Calculated properties

HSE03 predicts that a substitutional Sb impurity at the Si site (Sb_Si) (site 4 of 5) in TiSiC2 [Cm] (20% Sb doping) (remark: doubtful) has a total magnetic moment per cell of 0.250 μB and a highest spin moment of any atom of 0.132 μB.
PBEsol+D3 predicts that a substitutional Pb impurity at the In site (Pb_In) (site 1 of 2) in In2Ga2SSe3 [P3m1] (25% Pb doping) (remark: doubtful) has a total magnetic moment per cell of 0.211 μB and a highest spin moment of any atom of 0.070 μB.
DFT (PBEsol) gives a substitutional In impurity at the Si site (In_Si) in CdZnSiO4 [I212121] (on 1 of 4 sublattice sites) (remark: doubtful) a total magnetic moment per cell of 1 μB.
DFT (PBE) gives a neutral Ba-site vacancy (V_Ba) in BaSrTi2O6 [P4mm] (40 atoms per supercell) (remark: doubtful: the moment doesn't fit the electron count, so bands are partly filled on this k-mesh) a total magnetic moment per cell of 0.743 μB and a highest spin moment of any atom of 0.050 μB.
DFT (PBEsol) predicts that a substitutional In impurity at the Sn site (In_Sn) in gamma-SnF2 (12.5% In doping) has a total magnetic moment per cell of 1 μB and a highest spin moment of any atom of 0.430 μB.
DFT-LDA predicts that a neutral Zn-site vacancy (V_Zn) in B1 ZnO (32 atoms per supercell) (remark: doubtful: the moment doesn't fit the electron count, so bands are partly filled on this k-mesh) has a total magnetic moment per cell of 1.01 μB and a highest spin moment of any atom of 0.068 μB.
PBE0 gives Al substituting for Ge (site 5 of 5) in Ge5Si7 [P3m1] (5% Al) (remark: doubtful) a total magnetic moment per cell of 0.000 μB and a highest spin moment of any atom of 0.000 μB.
DFT-LDA gives neutral H at an interstitial site (H_i) in LiBeAs [P4/nmm] (48 atoms per supercell) (remark: doubtful) a total magnetic moment per cell of 0.367 μB and a highest spin moment of any atom of 0.042 μB.
DFT (PBE) gives a neutral Ge vacancy in rutile GeO2 [P42/mnm] (24-atom cell) (remark: doubtful: the moment doesn't fit the electron count, so bands are partly filled on this k-mesh) a total magnetic moment per cell of 3.887 μB and a highest spin moment of any atom of 0.590 μB.
r2SCAN meta-GGA gives a substitutional Ag impurity at the Mg site (Ag_Mg) (site 2 of 2) in Mg4GeSiO8 [P3m1] (12.5% Ag doping) a total magnetic moment per cell of 0.999 μB and a highest spin moment of any atom of 0.481 μB.
DFT (PBEsol) gives a substitutional Cl impurity at the S site (Cl_S) (next to 4 Cd) in Cd3ZnS2Se2 [R3m] (25% Cl doping) (remark: doubtful) a total magnetic moment per cell of 0.167 μB and a highest spin moment of any atom of 0.042 μB.
PBE+D3(BJ) predicts that a substitutional N impurity at the O site (N_O) in ZrO2 [P-3m1] (16.7% N doping) has a total magnetic moment per cell of 1 μB and a highest spin moment of any atom of 0.498 μB.
DFT (PBE) predicts that a substitutional Ga impurity at the Si site (Ga_Si) in 3C-SiC [F-43m] (on 1 of 16 sublattice sites) (remark: doubtful) has a total magnetic moment per cell of 0.272 μB and a highest spin moment of any atom of 0.012 μB.
DFT (PBE) gives Sn substituting for Al in wurtzite AlN [P63mc] (1 in 18) a total magnetic moment per cell of 0.924 μB and a highest spin moment of any atom of 0.177 μB.
HSE06 hybrid DFT predicts that a neutral Sb-site vacancy (V_Sb) in a sheet of BiSbSeTe2 (35 atoms per supercell) (remark: doubtful) has a total magnetic moment per cell of 1 μB.
PBE+D3(BJ) gives a neutral Cl-site vacancy (V_Cl) in demicheleite-(Cl) (BiSCl) (24 atoms per supercell) (remark: doubtful) a total magnetic moment per cell of 0.333 μB and a highest spin moment of any atom of 0.032 μB.
DFT-LDA predicts that a neutral P vacancy (site 3 of 6) in GaAlP2 [Cm] (36-atom cell) (remark: doubtful) has a total magnetic moment per cell of 0.385 μB and a highest spin moment of any atom of 0.082 μB.
DFT (PBE) predicts that a substitutional O impurity at the N site (O_N) in Al2NP [P3m1] (on 1 of 9 sublattice sites) (remark: doubtful) has a total magnetic moment per cell of 0.481 μB and a highest spin moment of any atom of 0.050 μB.
DFT (PBEsol) predicts that a substitutional Cl impurity at the Se site (Cl_Se) (site 4 of 4) in HfZrSe4 [P-3m1] (on 1 of 24 sublattice sites) (remark: doubtful) has a total magnetic moment per cell of 0.000 μB and a highest spin moment of any atom of 0.000 μB.
DFT (PBE) predicts that a substitutional N impurity at the O site (N_O) (site 3 of 6) in HfWO5 [Pmm2] (5% N doping) has a total magnetic moment per cell of 0.996 μB and a highest spin moment of any atom of 0.104 μB.
DFT (PBE) gives As substituting for Ge in Ti3Co3Ge2Si [P-62m] (16.7% As) (remark: doubtful) a total magnetic moment per cell of 1.686 μB and a highest spin moment of any atom of 0.186 μB.
DFT (PBE) gives a substitutional Al impurity at the Si site (Al_Si) in GeSiO4 [Cc] (25% Al doping) a total magnetic moment per cell of 1 μB and a highest spin moment of any atom of 0.159 μB.
r2SCAN+D3(BJ) predicts that N substituting for O (site 3 of 3) in GeSi2O6 [C2] (2.78% N) has a total magnetic moment per cell of 1 μB and a highest spin moment of any atom of 0.577 μB.
PBE+D3(BJ) predicts that a neutral W-site vacancy (V_W) (site 2 of 4) in W4SSe7 [P3m1] (36 atoms per supercell) (remark: doubtful) has a total magnetic moment per cell of 0.374 μB and a highest spin moment of any atom of 0.045 μB.